Simulation summary

hybrid DFT (HSE06) predicts that a N3≡Ga• dangling bond near the SiO2/GaN polar-face interfaces (0.7 Å into the GaN from interface 1, the Ga face, (0001), of GaN against SiO2, total charge 0, reaction: Ga• + H2 → Ga-H + H) (remark: one path at one site in one model; the released atom ends up bonded, not free; an end point may not be fully relaxed; not checked against measurements) has an energy of the initial state with respect to the neutral dangling bond plus free H2 of 0.08 eV, a relative energy of the transition state (zero: separated neutral dangling bond and H2 gas molecule) of 1.00 eV, a final-state energy, E_FS, with the bare neutral dangling bond and H2 in the gas phase as the energy zero of 0.74 eV and a reaction energy for infinitely separated reactants and products of 1.24 eV.